{"compound": "Cu₂AgNaBa₂O₄", "space_group": "P1̄", "method": "AM05", "remark": "doubtful: it includes the strain energy of another functional's geometry", "enthalpy of mixing ΔH_mix from the C2/c end members BaAgCuO₂ and BaNaCuO₂ [meV atom⁻¹]": -13.10}